{"compound": "TbCr2Si2", "space_group": "I4/mmm", "method": "r²SCAN", "plasma frequency [eV]": 3.08, "root-mean-square Fermi velocity [×10⁵ m/s]": 3.74, "product of electrical resistivity ρ and carrier mean free path λ [×10⁻¹⁶ Ω m²]": 21.2, "lowest plasma frequency ωp [eV]": 2.65, "maximum plasma frequency [eV]": 3.27, "ρ × λ (best axis) [×10⁻¹⁶ Ω m²]": 19.4}
{"compound": "Sc2IrCuGa4", "space_group": "Amm2", "method": "r²SCAN", "plasma frequency [eV]": 3.81, "root-mean-square Fermi velocity [×10⁵ m/s]": 5.04, "product of electrical resistivity ρ and carrier mean free path λ [×10⁻¹⁶ Ω m²]": 18.1, "lowest plasma frequency ωp [eV]": 2.89, "maximum plasma frequency [eV]": 4.89, "ρ × λ (best axis) [×10⁻¹⁶ Ω m²]": 11.5}
{"compound": "tetragonal Ca2AgAu3Ga4", "space_group": "P-4m2", "method": "r²SCAN", "plasma frequency [eV]": 5.38, "root-mean-square Fermi velocity [×10⁵ m/s]": 7.54, "product of electrical resistivity ρ and carrier mean free path λ [×10⁻¹⁶ Ω m²]": 13.3, "lowest plasma frequency ωp [eV]": 3.45, "maximum plasma frequency [eV]": 6.12, "ρ × λ (best axis) [×10⁻¹⁶ Ω m²]": 10.2}
{"compound": "TaNi3S4", "space_group": "P-43m", "method": "r²SCAN", "plasma frequency [eV]": 1.31, "root-mean-square Fermi velocity [×10⁵ m/s]": 2.08, "product of electrical resistivity ρ and carrier mean free path λ [×10⁻¹⁶ Ω m²]": 65.7, "spin polarisation of the current [%]": -100}
{"compound": "hexagonal La6NiSb2", "space_group": "P-62m", "method": "r2SCAN+rVV10", "plasma frequency [eV]": 1.66, "root-mean-square Fermi velocity [×10⁵ m/s]": 2.04, "product of electrical resistivity ρ and carrier mean free path λ [×10⁻¹⁶ Ω m²]": 39.2, "lowest plasma frequency ωp [eV]": 1.51, "maximum plasma frequency [eV]": 1.94, "ρ × λ (best axis) [×10⁻¹⁶ Ω m²]": 30.5}
{"compound": "tetragonal Hf2TiPd2Al5", "space_group": "P4/mbm", "method": "r²SCAN", "plasma frequency [eV]": 2.79, "root-mean-square Fermi velocity [×10⁵ m/s]": 3.36, "product of electrical resistivity ρ and carrier mean free path λ [×10⁻¹⁶ Ω m²]": 22.6, "lowest plasma frequency ωp [eV]": 2.75, "maximum plasma frequency [eV]": 2.81, "ρ × λ (best axis) [×10⁻¹⁶ Ω m²]": 22.3}
{"compound": "monoclinic KCuCrSe3", "space_group": "P2_1/m", "method": "r²SCAN", "plasma frequency [eV]": 1.87, "root-mean-square Fermi velocity [×10⁵ m/s]": 3.43, "product of electrical resistivity ρ and carrier mean free path λ [×10⁻¹⁶ Ω m²]": 50.0, "lowest plasma frequency ωp [eV]": 0.19, "maximum plasma frequency [eV]": 2.82, "ρ × λ (best axis) [×10⁻¹⁶ Ω m²]": 21.3}
{"compound": "orthorhombic MnRh3", "space_group": "Pmmn", "method": "r²SCAN", "plasma frequency [eV]": 3.76, "root-mean-square Fermi velocity [×10⁵ m/s]": 2.37, "product of electrical resistivity ρ and carrier mean free path λ [×10⁻¹⁶ Ω m²]": 9.45, "lowest plasma frequency ωp [eV]": 2.09, "maximum plasma frequency [eV]": 4.78, "ρ × λ (best axis) [×10⁻¹⁶ Ω m²]": 5.97}
{"compound": "monoclinic PdAu6Zn2", "space_group": "C2/m", "method": "r²SCAN", "plasma frequency [eV]": 6.69, "root-mean-square Fermi velocity [×10⁵ m/s]": 10.3, "product of electrical resistivity ρ and carrier mean free path λ [×10⁻¹⁶ Ω m²]": 12.2, "lowest plasma frequency ωp [eV]": 6.14, "maximum plasma frequency [eV]": 7.32, "ρ × λ (best axis) [×10⁻¹⁶ Ω m²]": 10.6}
{"compound": "orthorhombic Sr6Au5", "space_group": "Immm", "method": "r²SCAN", "plasma frequency [eV]": 3.33, "root-mean-square Fermi velocity [×10⁵ m/s]": 4.23, "product of electrical resistivity ρ and carrier mean free path λ [×10⁻¹⁶ Ω m²]": 20.0, "lowest plasma frequency ωp [eV]": 2.82, "maximum plasma frequency [eV]": 3.89, "ρ × λ (best axis) [×10⁻¹⁶ Ω m²]": 16.4}
{"compound": "cubic MgRuRhSi", "space_group": "F-43m", "method": "r²SCAN", "plasma frequency [eV]": 6.33, "root-mean-square Fermi velocity [×10⁵ m/s]": 8.85, "product of electrical resistivity ρ and carrier mean free path λ [×10⁻¹⁶ Ω m²]": 10.9}
{"compound": "SrNi2Ge2", "space_group": "P4/nmm", "method": "r²SCAN", "plasma frequency [eV]": 4.64, "root-mean-square Fermi velocity [×10⁵ m/s]": 5.23, "product of electrical resistivity ρ and carrier mean free path λ [×10⁻¹⁶ Ω m²]": 12.3, "lowest plasma frequency ωp [eV]": 3.11, "maximum plasma frequency [eV]": 5.24, "ρ × λ (best axis) [×10⁻¹⁶ Ω m²]": 9.37}
{"compound": "Pd3AgB", "space_group": "Amm2", "method": "r²SCAN", "plasma frequency [eV]": 5.76, "root-mean-square Fermi velocity [×10⁵ m/s]": 7.64, "product of electrical resistivity ρ and carrier mean free path λ [×10⁻¹⁶ Ω m²]": 11.8, "lowest plasma frequency ωp [eV]": 5.40, "maximum plasma frequency [eV]": 5.97, "ρ × λ (best axis) [×10⁻¹⁶ Ω m²]": 10.6}
{"compound": "rhombohedral La3Ni2Ga7", "space_group": "R-3m", "method": "r²SCAN", "plasma frequency [eV]": 4.07, "root-mean-square Fermi velocity [×10⁵ m/s]": 5.19, "product of electrical resistivity ρ and carrier mean free path λ [×10⁻¹⁶ Ω m²]": 16.2, "lowest plasma frequency ωp [eV]": 3.83, "maximum plasma frequency [eV]": 4.19, "ρ × λ (best axis) [×10⁻¹⁶ Ω m²]": 14.9}
{"compound": "orthorhombic Ag3Zn5", "space_group": "Cmmm", "method": "r²SCAN", "plasma frequency [eV]": 8.40, "root-mean-square Fermi velocity [×10⁵ m/s]": 14.0, "product of electrical resistivity ρ and carrier mean free path λ [×10⁻¹⁶ Ω m²]": 10.0, "lowest plasma frequency ωp [eV]": 8.22, "maximum plasma frequency [eV]": 8.58, "ρ × λ (best axis) [×10⁻¹⁶ Ω m²]": 9.44}
{"compound": "tetragonal Y2Ir5GaB2", "space_group": "P4/mbm", "method": "r²SCAN", "plasma frequency [eV]": 2.16, "root-mean-square Fermi velocity [×10⁵ m/s]": 3.37, "product of electrical resistivity ρ and carrier mean free path λ [×10⁻¹⁶ Ω m²]": 39.4, "lowest plasma frequency ωp [eV]": 1.77, "maximum plasma frequency [eV]": 2.78, "ρ × λ (best axis) [×10⁻¹⁶ Ω m²]": 23.3}
{"compound": "CuAsSe2", "space_group": "Cm", "method": "r2SCAN+rVV10", "plasma frequency [eV]": 0.86, "root-mean-square Fermi velocity [×10⁵ m/s]": 2.70, "product of electrical resistivity ρ and carrier mean free path λ [×10⁻¹⁶ Ω m²]": 197, "lowest plasma frequency ωp [eV]": 0.40, "maximum plasma frequency [eV]": 1.12, "ρ × λ (best axis) [×10⁻¹⁶ Ω m²]": 117}
{"compound": "orthorhombic Cr2MnSi", "space_group": "Immm", "method": "r²SCAN", "plasma frequency [eV]": 3.06, "root-mean-square Fermi velocity [×10⁵ m/s]": 2.56, "product of electrical resistivity ρ and carrier mean free path λ [×10⁻¹⁶ Ω m²]": 14.9, "lowest plasma frequency ωp [eV]": 1.59, "maximum plasma frequency [eV]": 4.01, "ρ × λ (best axis) [×10⁻¹⁶ Ω m²]": 10.4}
{"compound": "HfCoAl2", "space_group": "Cmcm", "method": "r²SCAN", "plasma frequency [eV]": 3.91, "root-mean-square Fermi velocity [×10⁵ m/s]": 4.47, "product of electrical resistivity ρ and carrier mean free path λ [×10⁻¹⁶ Ω m²]": 15.6, "lowest plasma frequency ωp [eV]": 2.77, "maximum plasma frequency [eV]": 4.77, "ρ × λ (best axis) [×10⁻¹⁶ Ω m²]": 10.9}
{"compound": "triclinic Ag2PbBiF8", "space_group": "P-1", "method": "r²SCAN", "plasma frequency [eV]": 0.73, "root-mean-square Fermi velocity [×10⁵ m/s]": 0.71, "product of electrical resistivity ρ and carrier mean free path λ [×10⁻¹⁶ Ω m²]": 69.2, "lowest plasma frequency ωp [eV]": 0.45, "maximum plasma frequency [eV]": 0.92, "ρ × λ (best axis) [×10⁻¹⁶ Ω m²]": 44.8}
{"compound": "orthorhombic Li2Ag2Cl5", "space_group": "Ima2", "method": "r²SCAN", "plasma frequency [eV]": 1.31, "root-mean-square Fermi velocity [×10⁵ m/s]": 1.76, "product of electrical resistivity ρ and carrier mean free path λ [×10⁻¹⁶ Ω m²]": 56.9, "lowest plasma frequency ωp [eV]": 0.82, "maximum plasma frequency [eV]": 1.52, "ρ × λ (best axis) [×10⁻¹⁶ Ω m²]": 45.5}
{"compound": "tetragonal Sc3NbPt12", "space_group": "P4/mmm", "method": "r²SCAN", "plasma frequency [eV]": 3.29, "root-mean-square Fermi velocity [×10⁵ m/s]": 3.82, "product of electrical resistivity ρ and carrier mean free path λ [×10⁻¹⁶ Ω m²]": 20.3, "lowest plasma frequency ωp [eV]": 3.15, "maximum plasma frequency [eV]": 3.36, "ρ × λ (best axis) [×10⁻¹⁶ Ω m²]": 19.0}
{"compound": "orthorhombic Mg5Pd", "space_group": "Cmmm", "method": "r²SCAN", "plasma frequency [eV]": 6.62, "root-mean-square Fermi velocity [×10⁵ m/s]": 10.8, "product of electrical resistivity ρ and carrier mean free path λ [×10⁻¹⁶ Ω m²]": 12.5, "lowest plasma frequency ωp [eV]": 5.97, "maximum plasma frequency [eV]": 6.97, "ρ × λ (best axis) [×10⁻¹⁶ Ω m²]": 11.5}
{"compound": "ZrTi3N", "space_group": "Pm-3m", "method": "r²SCAN", "plasma frequency [eV]": 4.00, "root-mean-square Fermi velocity [×10⁵ m/s]": 3.29, "product of electrical resistivity ρ and carrier mean free path λ [×10⁻¹⁶ Ω m²]": 10.8}
{"compound": "ScTaMn4", "space_group": "R3m", "method": "r²SCAN", "plasma frequency [eV]": 2.98, "root-mean-square Fermi velocity [×10⁵ m/s]": 3.09, "product of electrical resistivity ρ and carrier mean free path λ [×10⁻¹⁶ Ω m²]": 18.9, "lowest plasma frequency ωp [eV]": 2.79, "maximum plasma frequency [eV]": 3.31, "ρ × λ (best axis) [×10⁻¹⁶ Ω m²]": 15.8}
{"compound": "hexagonal Co5Zn", "space_group": "P-62m", "method": "r²SCAN", "plasma frequency [eV]": 6.17, "root-mean-square Fermi velocity [×10⁵ m/s]": 5.15, "product of electrical resistivity ρ and carrier mean free path λ [×10⁻¹⁶ Ω m²]": 9.23, "lowest plasma frequency ωp [eV]": 6.02, "maximum plasma frequency [eV]": 6.24, "ρ × λ (best axis) [×10⁻¹⁶ Ω m²]": 8.54}
{"compound": "Ba2Pt6GeSi", "space_group": "C2/m", "method": "r²SCAN", "plasma frequency [eV]": 3.38, "root-mean-square Fermi velocity [×10⁵ m/s]": 6.06, "product of electrical resistivity ρ and carrier mean free path λ [×10⁻¹⁶ Ω m²]": 27.7, "lowest plasma frequency ωp [eV]": 2.92, "maximum plasma frequency [eV]": 3.69, "ρ × λ (best axis) [×10⁻¹⁶ Ω m²]": 23.9}
{"compound": "Mg3Pt12Si", "space_group": "P4/mmm", "method": "r²SCAN", "plasma frequency [eV]": 4.40, "root-mean-square Fermi velocity [×10⁵ m/s]": 3.77, "product of electrical resistivity ρ and carrier mean free path λ [×10⁻¹⁶ Ω m²]": 10.3, "lowest plasma frequency ωp [eV]": 3.53, "maximum plasma frequency [eV]": 4.78, "ρ × λ (best axis) [×10⁻¹⁶ Ω m²]": 8.89}
{"compound": "tetragonal YAu2", "space_group": "I4/mmm", "method": "r²SCAN", "plasma frequency [eV]": 4.93, "root-mean-square Fermi velocity [×10⁵ m/s]": 7.50, "product of electrical resistivity ρ and carrier mean free path λ [×10⁻¹⁶ Ω m²]": 15.9, "lowest plasma frequency ωp [eV]": 4.82, "maximum plasma frequency [eV]": 5.14, "ρ × λ (best axis) [×10⁻¹⁶ Ω m²]": 13.9}
{"compound": "Mn2Zn", "space_group": "I4/mmm", "method": "r²SCAN", "plasma frequency [eV]": 4.04, "root-mean-square Fermi velocity [×10⁵ m/s]": 3.76, "product of electrical resistivity ρ and carrier mean free path λ [×10⁻¹⁶ Ω m²]": 12.4, "lowest plasma frequency ωp [eV]": 2.55, "maximum plasma frequency [eV]": 4.61, "ρ × λ (best axis) [×10⁻¹⁶ Ω m²]": 10.2}
{"compound": "Ti5Ir6Zn", "space_group": "Immm", "method": "r²SCAN", "plasma frequency [eV]": 4.00, "root-mean-square Fermi velocity [×10⁵ m/s]": 3.48, "product of electrical resistivity ρ and carrier mean free path λ [×10⁻¹⁶ Ω m²]": 12.4, "lowest plasma frequency ωp [eV]": 2.58, "maximum plasma frequency [eV]": 5.77, "ρ × λ (best axis) [×10⁻¹⁶ Ω m²]": 6.21}
{"compound": "tetragonal VFe4Pt5", "space_group": "P4/mmm", "method": "r²SCAN", "plasma frequency [eV]": 4.90, "root-mean-square Fermi velocity [×10⁵ m/s]": 4.53, "product of electrical resistivity ρ and carrier mean free path λ [×10⁻¹⁶ Ω m²]": 9.99, "lowest plasma frequency ωp [eV]": 2.43, "maximum plasma frequency [eV]": 5.75, "ρ × λ (best axis) [×10⁻¹⁶ Ω m²]": 7.20}